{"compound": "hexagonal lanthanum hydroxide", "system": "free carriers (electrons)", "method": "HSE06+SOC", "S at carrier concentration 1e+18 cm⁻³ and T = 300 K [μV/K]": -429, "S at carrier concentration 1e+19 cm⁻³ and T = 300 K [μV/K]": -236, "S at carrier concentration 1e+20 cm⁻³ and T = 300 K [μV/K]": -82, "S at carrier concentration 1e+21 cm⁻³ and T = 300 K [μV/K]": -18}
{"compound": "tetragonal lead titanate", "space_group": "P4mm, no. 99", "system": "hole transport", "method": "r2SCAN+SOC", "S at carrier concentration 1e+18 cm⁻³ and T = 300 K [μV/K]": 492, "S at carrier concentration 1e+19 cm⁻³ and T = 300 K [μV/K]": 296, "S at carrier concentration 1e+20 cm⁻³ and T = 300 K [μV/K]": 120, "S at carrier concentration 1e+21 cm⁻³ and T = 300 K [μV/K]": 31}
{"compound": "TaAgTeO6", "space_group": "P-31c, no. 163", "system": "free carriers (electrons)", "method": "r2SCAN+SOC", "remark": "The undoped crystal's own electrons and holes change the coefficient by 10 μV/K or more up to 10¹⁸ per cm³ at 900 K, and the second set's often at heavier doping and lower temperature too. Those values hang on the gap, and on giving electrons and holes the same relaxation time. r2SCAN usually makes a gap too narrow. HSE06 gives these bands a gap of 2.26 eV", "S at carrier concentration 1e+18 cm⁻³ and T = 300 K [μV/K]": -534, "S at carrier concentration 1e+19 cm⁻³ and T = 300 K [μV/K]": -339, "S at carrier concentration 1e+20 cm⁻³ and T = 300 K [μV/K]": -158, "S at carrier concentration 1e+21 cm⁻³ and T = 300 K [μV/K]": -26}
{"compound": "CsCl-type strontium sulfide", "system": "free carriers (electrons)", "method": "HSE06+SOC", "S at carrier concentration 1e+18 cm⁻³ and T = 300 K [μV/K]": -472, "S at carrier concentration 1e+19 cm⁻³ and T = 300 K [μV/K]": -278, "S at carrier concentration 1e+20 cm⁻³ and T = 300 K [μV/K]": -121, "S at carrier concentration 1e+21 cm⁻³ and T = 300 K [μV/K]": -42}
{"compound": "AlBaGeF", "space_group": "P4/nmm, no. 129", "system": "hole transport", "method": "r2SCAN+SOC", "remark": "The undoped crystal's own electrons and holes change the coefficient by 10 μV/K or more up to 10²⁰ per cm³ at 300 K, up to 10²¹ at 600 K and up to 10²¹ at 900 K, and the second set's often at heavier doping and lower temperature too. Those values hang on the overlap, and on giving electrons and holes the same relaxation time. r2SCAN can close a real gap. HSE06 gives these bands no gap", "S at carrier concentration 1e+18 cm⁻³ and T = 300 K [μV/K]": 19, "S at carrier concentration 1e+19 cm⁻³ and T = 300 K [μV/K]": 20, "S at carrier concentration 1e+20 cm⁻³ and T = 300 K [μV/K]": 27, "S at carrier concentration 1e+21 cm⁻³ and T = 300 K [μV/K]": 11}
{"compound": "La3TiP5", "space_group": "P63/mcm", "system": "electrons", "method": "r2SCAN+SOC", "remark": "The undoped crystal's own electrons and holes change the coefficient by 10 μV/K or more up to 10²¹ per cm³ at 300 K, up to 10²¹ at 600 K and up to 10²¹ at 900 K, and the second set's often at heavier doping and lower temperature too. Those values, of which some even have their sign reversed, hang on the overlap, and on giving electrons and holes the same relaxation time. r2SCAN can close a real gap. HSE06 gives these bands no gap", "S at carrier concentration 1e+18 cm⁻³ and T = 300 K [μV/K]": 12, "S at carrier concentration 1e+19 cm⁻³ and T = 300 K [μV/K]": 12, "S at carrier concentration 1e+20 cm⁻³ and T = 300 K [μV/K]": 13, "S at carrier concentration 1e+21 cm⁻³ and T = 300 K [μV/K]": 17}
{"compound": "SrGe4O9", "space_group": "P321, no. 150", "system": "free carriers (electrons)", "method": "HSE06+SOC", "S at carrier concentration 1e+18 cm⁻³ and T = 300 K [μV/K]": -369, "S at carrier concentration 1e+19 cm⁻³ and T = 300 K [μV/K]": -182, "S at carrier concentration 1e+20 cm⁻³ and T = 300 K [μV/K]": -52}
{"compound": "Cu2ZnGeTe4", "space_group": "I-4", "system": "holes", "method": "r2SCAN+SOC", "remark": "The undoped crystal's own electrons and holes change the coefficient by 10 μV/K or more up to 10²⁰ per cm³ at 300 K, up to 10²⁰ at 600 K and up to 10²⁰ at 900 K, and the second set's often at heavier doping and lower temperature too. Those values, of which some even have their sign reversed, hang on the overlap, and on giving electrons and holes the same relaxation time. r2SCAN can close a real gap. HSE06 gives these bands a gap of 0.37 eV", "S at carrier concentration 1e+18 cm⁻³ and T = 300 K [μV/K]": -13, "S at carrier concentration 1e+19 cm⁻³ and T = 300 K [μV/K]": 3, "S at carrier concentration 1e+20 cm⁻³ and T = 300 K [μV/K]": 71, "S at carrier concentration 1e+21 cm⁻³ and T = 300 K [μV/K]": 33}
{"compound": "SrAs", "space_group": "P-62m, no. 189", "system": "hole transport", "method": "r2SCAN+SOC", "remark": "The undoped crystal's own electrons and holes change the coefficient by 10 μV/K or more up to 10¹⁸ per cm³ at 300 K, up to 10¹⁹ at 600 K and up to 10²⁰ at 900 K, and the second set's often at heavier doping and lower temperature too. Those values, of which some even have their sign reversed, hang on the gap, and on giving electrons and holes the same relaxation time. r2SCAN usually makes a gap too narrow. HSE06 gives these bands a gap of 0.55 eV", "S at carrier concentration 1e+18 cm⁻³ and T = 300 K [μV/K]": 414, "S at carrier concentration 1e+19 cm⁻³ and T = 300 K [μV/K]": 238, "S at carrier concentration 1e+20 cm⁻³ and T = 300 K [μV/K]": 89, "S at carrier concentration 1e+21 cm⁻³ and T = 300 K [μV/K]": 34}
{"compound": "W3MoSe4S4", "space_group": "P3m1", "system": "electrons", "method": "HSE06+SOC", "S at carrier concentration 1e+18 cm⁻³ and T = 300 K [μV/K]": -485, "S at carrier concentration 1e+19 cm⁻³ and T = 300 K [μV/K]": -289, "S at carrier concentration 1e+20 cm⁻³ and T = 300 K [μV/K]": -110, "S at carrier concentration 1e+21 cm⁻³ and T = 300 K [μV/K]": -35}
{"compound": "magnesium metasilicate perovskite", "system": "free carriers (electrons)", "method": "r2SCAN+SOC", "S at carrier concentration 1e+18 cm⁻³ and T = 300 K [μV/K]": -390, "S at carrier concentration 1e+19 cm⁻³ and T = 300 K [μV/K]": -200, "S at carrier concentration 1e+20 cm⁻³ and T = 300 K [μV/K]": -62}
{"compound": "ZrSe2", "space_group": "R-3m", "system": "holes", "method": "r2SCAN+SOC", "remark": "The undoped crystal's own electrons and holes change the coefficient by 10 μV/K or more up to 10¹⁹ per cm³ at 600 K and up to 10¹⁹ at 900 K, and the second set's often at heavier doping and lower temperature too. Those values, of which some even have their sign reversed, hang on the gap, and on giving electrons and holes the same relaxation time. r2SCAN usually makes a gap too narrow. HSE06 gives these bands a gap of 0.71 eV", "S at carrier concentration 1e+18 cm⁻³ and T = 300 K [μV/K]": 418, "S at carrier concentration 1e+19 cm⁻³ and T = 300 K [μV/K]": 234, "S at carrier concentration 1e+20 cm⁻³ and T = 300 K [μV/K]": 112, "S at carrier concentration 1e+21 cm⁻³ and T = 300 K [μV/K]": 31}
{"compound": "In2Te2S", "space_group": "Imm2, no. 44", "system": "free carriers (electrons)", "method": "r2SCAN+SOC", "S at carrier concentration 1e+18 cm⁻³ and T = 300 K [μV/K]": -265, "S at carrier concentration 1e+19 cm⁻³ and T = 300 K [μV/K]": -108, "S at carrier concentration 1e+20 cm⁻³ and T = 300 K [μV/K]": -92, "S at carrier concentration 1e+21 cm⁻³ and T = 300 K [μV/K]": -37}
{"compound": "ordered Ga0.25Al0.75As", "space_group": "P-43m, no. 215", "system": "free carriers (electrons)", "method": "r2SCAN+SOC", "S at carrier concentration 1e+18 cm⁻³ and T = 300 K [μV/K]": -263, "S at carrier concentration 1e+19 cm⁻³ and T = 300 K [μV/K]": -104, "S at carrier concentration 1e+20 cm⁻³ and T = 300 K [μV/K]": -65}
{"compound": "stannite Cu2ZnSiTe4", "space_group": "I-42m", "system": "holes", "method": "r2SCAN+SOC", "remark": "The undoped crystal's own electrons and holes change the coefficient by 10 μV/K or more up to 10¹⁹ per cm³ at 600 K and up to 10¹⁹ at 900 K, and the second set's often at heavier doping and lower temperature too. Those values, of which some even have their sign reversed, hang on the gap, and on giving electrons and holes the same relaxation time. r2SCAN usually makes a gap too narrow. HSE06 gives these bands a gap of 0.84 eV", "S at carrier concentration 1e+18 cm⁻³ and T = 300 K [μV/K]": 417, "S at carrier concentration 1e+19 cm⁻³ and T = 300 K [μV/K]": 235, "S at carrier concentration 1e+20 cm⁻³ and T = 300 K [μV/K]": 93, "S at carrier concentration 1e+21 cm⁻³ and T = 300 K [μV/K]": 35}
{"compound": "Zr3O3N2", "space_group": "Cm, no. 8", "system": "hole transport", "method": "HSE06+SOC", "S at carrier concentration 1e+18 cm⁻³ and T = 300 K [μV/K]": 702, "S at carrier concentration 1e+19 cm⁻³ and T = 300 K [μV/K]": 504, "S at carrier concentration 1e+20 cm⁻³ and T = 300 K [μV/K]": 308, "S at carrier concentration 1e+21 cm⁻³ and T = 300 K [μV/K]": 119}
{"compound": "ZnTiN2", "space_group": "Pna21", "system": "holes", "method": "HSE06+SOC", "S at carrier concentration 1e+18 cm⁻³ and T = 300 K [μV/K]": 688, "S at carrier concentration 1e+19 cm⁻³ and T = 300 K [μV/K]": 489, "S at carrier concentration 1e+20 cm⁻³ and T = 300 K [μV/K]": 293, "S at carrier concentration 1e+21 cm⁻³ and T = 300 K [μV/K]": 118}
{"compound": "tin(IV) pyrophosphate (SnP2O7)", "space_group": "P-1, no. 2", "system": "free carriers (electrons)", "method": "HSE06+SOC", "S at carrier concentration 1e+18 cm⁻³ and T = 300 K [μV/K]": -438, "S at carrier concentration 1e+19 cm⁻³ and T = 300 K [μV/K]": -245, "S at carrier concentration 1e+20 cm⁻³ and T = 300 K [μV/K]": -87, "S at carrier concentration 1e+21 cm⁻³ and T = 300 K [μV/K]": -18}
{"compound": "Ba3Ag2S4", "space_group": "C2/m", "system": "holes", "method": "r2SCAN+SOC", "S at carrier concentration 1e+18 cm⁻³ and T = 300 K [μV/K]": 588, "S at carrier concentration 1e+19 cm⁻³ and T = 300 K [μV/K]": 391, "S at carrier concentration 1e+20 cm⁻³ and T = 300 K [μV/K]": 204, "S at carrier concentration 1e+21 cm⁻³ and T = 300 K [μV/K]": 77}
{"compound": "Na3AlH2P2O9", "space_group": "C2/m, no. 12", "system": "free carriers (electrons)", "method": "r2SCAN+SOC", "S at carrier concentration 1e+18 cm⁻³ and T = 300 K [μV/K]": -411, "S at carrier concentration 1e+19 cm⁻³ and T = 300 K [μV/K]": -220, "S at carrier concentration 1e+20 cm⁻³ and T = 300 K [μV/K]": -72}
{"compound": "Ca2Se3O8", "space_group": "P-1, no. 2", "system": "hole transport", "method": "r2SCAN+SOC", "remark": "The holes are so heavy that they may hop rather than move in bands, which the calculation assumes", "S at carrier concentration 1e+18 cm⁻³ and T = 300 K [μV/K]": 726, "S at carrier concentration 1e+19 cm⁻³ and T = 300 K [μV/K]": 527, "S at carrier concentration 1e+20 cm⁻³ and T = 300 K [μV/K]": 329, "S at carrier concentration 1e+21 cm⁻³ and T = 300 K [μV/K]": 131}
{"compound": "RuNbSb half-Heusler", "system": "free carriers (electrons)", "method": "HSE06+SOC", "S at carrier concentration 1e+18 cm⁻³ and T = 300 K [μV/K]": -441, "S at carrier concentration 1e+19 cm⁻³ and T = 300 K [μV/K]": -248, "S at carrier concentration 1e+20 cm⁻³ and T = 300 K [μV/K]": -91, "S at carrier concentration 1e+21 cm⁻³ and T = 300 K [μV/K]": -36}
{"compound": "hexagonal Na3P", "space_group": "P63/mmc", "system": "holes", "method": "r2SCAN+SOC", "remark": "The undoped crystal's own electrons and holes change the coefficient by 10 μV/K or more up to 10¹⁸ per cm³ at 900 K, and the second set's often at heavier doping and lower temperature too. Those values hang on the gap, and on giving electrons and holes the same relaxation time. r2SCAN usually makes a gap too narrow. HSE06 gives these bands a gap of 1.08 eV", "S at carrier concentration 1e+18 cm⁻³ and T = 300 K [μV/K]": 692, "S at carrier concentration 1e+19 cm⁻³ and T = 300 K [μV/K]": 494, "S at carrier concentration 1e+20 cm⁻³ and T = 300 K [μV/K]": 299, "S at carrier concentration 1e+21 cm⁻³ and T = 300 K [μV/K]": 123}
{"compound": "Li2VO2(PO4)", "space_group": "Pna21", "system": "electrons", "method": "HSE06+SOC", "remark": "The electrons are so heavy that they may hop rather than move in bands, which the calculation assumes", "S at carrier concentration 1e+18 cm⁻³ and T = 300 K [μV/K]": -746, "S at carrier concentration 1e+19 cm⁻³ and T = 300 K [μV/K]": -547, "S at carrier concentration 1e+20 cm⁻³ and T = 300 K [μV/K]": -349, "S at carrier concentration 1e+21 cm⁻³ and T = 300 K [μV/K]": -151}